First-principles data

Crystal & System & Method & Remark & Result \\
\hline
reduced-density amorphous InGaZnO₄ (ρ = 5.53 g cm⁻³) & In atom (with a share of the trapped electrons; neighbours O at 2.14, 2.21, 2.22 and 2.56 Å; nearest metal Ga at 2.65 Å; 1.84 Å from the defect) at an O vacancy (charge 0; the missing O was bonded to 2 In and 1 Ga; nearest metals Ga at 1.8 Å, In at 1.8 Å, In at 2.7 Å, Ga at 2.9 Å and Zn at 3.3 Å) & LAK ΔSCF on r2SCAN geometries & not checked against measurements; a learned potential made the glass & indium 3d core-level binding energy minus its mean value in the film without defects -0.50 eV \\
wurtzite gallium(III) nitride & P–H defect pair (P_N–Hᵢ), charge -1, Cs symmetry, local vibrational mode: the highest of 3, mainly a stretch of Ga-H & HSE06 at r2SCAN's lattice & - & ν_harm 1801 1/cm \\
the gas-phase dissociation ZnEtF → ZnEt + F & - & B2GP-PLYP-D3(BJ)//ωB97X-D3(BJ) & not checked against measurements & energy required to break the bond at T = 0 K 5.45 eV \\
NMe3 adsorbed on bare CoSi2(111), ending in a Si-Co-Si trilayer & undissociated, 0.91 molecules/nm² & r2SCAN+rVV10 & - & surface deformation energy 0.07 eV; E_def(adsorbate) 0.10 eV; interaction energy of the strained adsorbate and surface in the distortion/interaction analysis -1.62 eV; nonlocal correlation contribution to the adsorption energy (dispersion) -0.41 eV \\